nitratine (sodium nitrate) (space group R-3c), +0.75% shear, axes [0001] and [11-20] by LDA => mean electron effective mass 2.27 m_e
Y3Al2InN6 (space group P31m) by LDA => mean electron effective mass 0.24 m_e
LaCuS2 (space group P21/c), +1% uniaxial strain parallel to [010] by GGA-PBEsol => mean electron effective mass 0.46 m_e
Ga2Al4As3Sb3 (space group Cm), (100) biaxial strain, ε = +0.75% by GGA-PBEsol => mean electron effective mass 0.06 m_e
ordered LiTa0.5Nb0.5O3 (space group R3), +3% shear, axes [1-100] and [11-20] by GGA-PBE => mean electron effective mass 0.98 m_e
ordered Ga0.25Al0.75N (space group Pm), -1% uniaxial strain parallel to [100] by GGA-PBE => mean electron effective mass 0.27 m_e
tungsten disulfide (space group P63/mmc) by GFN1-xTB (tight binding) (remark: doubtful) => mean electron effective mass 0.87 m_e
ordered Sc0.4In0.4Ga0.2N (space group R3m), +3% uniaxial strain parallel to [0001] by GGA-PBEsol => mean electron effective mass 0.34 m_e
ordered GeSe0.75Te0.25 (space group Pm) by vdW-DF-cx => mean electron effective mass 0.22 m_e
ordered Ba0.5Ca0.5TiO3 (space group P4/mmm) by r2SCAN+D3(BJ)-ATM => mean electron effective mass 0.62 m_e
KBe2BO3F2 (space group R32), -1.6% uniaxial strain parallel to [11-20] by mBJ => mean electron effective mass 0.68 m_e
BaSrHfTiO6 (space group P4/nmm), -2.25% biaxial strain in the (001) plane, other dimensions held by r²SCAN (remark: doubtful) => mean electron effective mass 0.69 m_e
ordered Cs0.5Li0.5PbBr3 (space group P4/mmm) by GGA-PBEsol => mean electron effective mass 0.20 m_e
PbSrHfTiO6 (space group Pmm2) by GGA-PBEsol (remark: doubtful) => mean electron effective mass 0.77 m_e
ordered ScIn0.5Al0.5O3 (space group R3) by LDA => mean electron effective mass 0.51 m_e
glaserite-type K1.5Na0.5SeO4 (space group P-3m1), -3% uniaxial strain parallel to [1-100] by r²SCAN => mean electron effective mass 0.56 m_e